Calculated properties

We ran r²SCAN on an In atom (bonded to 5 O and 1 H; to 5 O without the defect; 2.03 Å from the defect) at interstitial H (charge -1; as H on metal; nearest metals Ga at 1.7 Å, In at 2.0 Å, In at 2.4 Å, In at 3.2 Å and Ga at 3.4 Å) in amorphous InGaZnO4 of low density (4.75 g/cm³) (remark: such values missed their lab check, which had only other elements; a learned potential made the glass; usually not the lowest form at this charge; the sign means little, as η is near 1) and found that its quadrupole coupling C_Q of ¹¹⁵In is 147 MHz and its field-gradient asymmetry η is 1.